Computed values

triclinic H4Mn2P2SO9 (P1), intermediate pair by PBEsol+DMFT (remark: not the ground state) => long-time d-shell moment in the paramagnet (maximum over sites) 3.938 Bohr magnetons, maximum equal-time d-shell moment 4.027 Bohr magnetons
cubic Nb4SbSe8 (F-43m) by PBEsol+DMFT => long-time d-shell moment in the paramagnet (maximum over sites) 0.320 Bohr magnetons, maximum equal-time d-shell moment 1.721 Bohr magnetons, mass enhancement m*/m 1.215
tetragonal Zr2Ti2CrN5 (I4mm), (110) surface, film 6.6 angstroms in thickness by PBEsol+DMFT (remark: not the ground state) => long-time d-shell moment in the paramagnet (maximum over sites) 3.633 Bohr magnetons, maximum equal-time d-shell moment 3.790 Bohr magnetons
monoclinic Ti2ZnAl3 (P2/m) by PBEsol+DMFT => long-time d-shell moment in the paramagnet (maximum over sites) 0.155 Bohr magnetons, maximum equal-time d-shell moment 1.661 Bohr magnetons, mass enhancement m*/m 1.167
trigonal KGeVCl6 (P312) by PBEsol+DMFT => long-time d-shell moment in the paramagnet (maximum over sites) 2.029 Bohr magnetons, maximum equal-time d-shell moment 2.239 Bohr magnetons
monoclinic NiCo2Se4 (C2/m) by PBEsol+DMFT => long-time d-shell moment in the paramagnet (maximum over sites) 0.208 Bohr magnetons, maximum equal-time d-shell moment 1.369 Bohr magnetons, mass enhancement m*/m 1.396
HfZrV4 (F-43m) by PBEsol+DMFT => long-time d-shell moment in the paramagnet (maximum over sites) 0.404 Bohr magnetons, maximum equal-time d-shell moment 1.937 Bohr magnetons
cubic NbRhNi4 (F-43m), substitutional Fe impurity at the Rh site (FeRh), 1-in-4 replacement by PBEsol+DMFT => long-time d-shell moment in the paramagnet (maximum over sites) 2.606 Bohr magnetons, maximum equal-time d-shell moment 2.800 Bohr magnetons
triclinic HfTiCr6C4N4 (P-1) by PBEsol+DMFT => long-time d-shell moment in the paramagnet (maximum over sites) 0.388 Bohr magnetons, maximum equal-time d-shell moment 1.943 Bohr magnetons, mass enhancement m*/m 1.449
W4Ni9 (R-3m), neutral Ni vacancy (6-fold site), 52-atom cell by PBEsol+DMFT => long-time d-shell moment in the paramagnet (maximum over sites) 0.160 Bohr magnetons, maximum equal-time d-shell moment 1.060 Bohr magnetons
triclinic copper(II) tantalate (CuTa2O6) (P-1), (100) surface, film 14.6 angstroms in thickness by PBEsol+DMFT (remark: not the ground state) => long-time d-shell moment in the paramagnet (maximum over sites) 0.861 Bohr magnetons, maximum equal-time d-shell moment 0.945 Bohr magnetons
monoclinic MgNiP2O7 (C2), neutral vacant O site (VO) (site 3 of 4), 33 atoms/cell by PBEsol+DMFT => long-time d-shell moment in the paramagnet (maximum over sites) 1.906 Bohr magnetons, maximum equal-time d-shell moment 1.931 Bohr magnetons
tetragonal CsCuF3 (I4/mcm), (100) surface, film 6.5 angstroms in thickness by PBEsol+DMFT => long-time d-shell moment in the paramagnet (maximum over sites) 0.940 Bohr magnetons, maximum equal-time d-shell moment 0.976 Bohr magnetons
orthorhombic MnCuFe3Al3 (Imm2) by PBEsol+DMFT => long-time d-shell moment in the paramagnet (maximum over sites) 2.518 Bohr magnetons, maximum equal-time d-shell moment 2.983 Bohr magnetons
tetragonal HfCo4Ga3 (P4/mmm) by PBEsol+DMFT => long-time d-shell moment in the paramagnet (maximum over sites) 0.227 Bohr magnetons, maximum equal-time d-shell moment 1.396 Bohr magnetons, mass enhancement m*/m 1.451
half-Heusler ScNiBi (F-43m) by PBEsol+DMFT => long-time d-shell moment in the paramagnet (maximum over sites) 0.020 Bohr magnetons, maximum equal-time d-shell moment 0.941 Bohr magnetons